First-principles data

r2SCAN on r2SCAN+rVV10 geometries gives a surface Si atom (bonded to 4 O, and to O of the adsorbate; 1.1 Å below the adsorbate-free surface's top heavy atom; one of 2 alike) beside intact adsorbed Hf(OMe)4 on dried amorphous SiO2, with strained, exposed Si and 1.4 free OH per nm² (coverage 0.69 per nm²) (remark: one small patch, and a learned potential made the glass; the surface is metastable, as it has a lower form; at best metastable, as a reacted form is lower) a ground-state Bader charge of Si of 3.23 e, a Bader charge on Si in the core-hole state, including the charge of the hole of 3.37 e and a highest minus lowest initial-state Si 2p3/2 core-level shift (CLS) among like atoms of 0.34 eV. rev-vdW-DF2 predicts that breakdown of Mo(CO)(NO) already adsorbed on molybdenum (111) into Mo(NO)* and CO* has a TS Mo···C distance (bond cleavage) of 2.74 Å, a modulus of the imaginary harmonic frequency of the transition structure on a rigid slab of 12 1/cm, a transition-state net Bader charge of the adsorbate of -1.88 e and a ZPE(TS) − ZPE(reactant state) of -0.02 eV.